Computed values

* ordered AlSb0.5As0.5 in P-4m2, tetragonal, Ni_i center, ordered alloy: hybrid DFT (HSE06) distance from the Ni atom to its nearest neighbour, As (charge +1) 2.46 Å, distance from the Ni atom to its nearest neighbour, Al (charge 0) 2.41 Å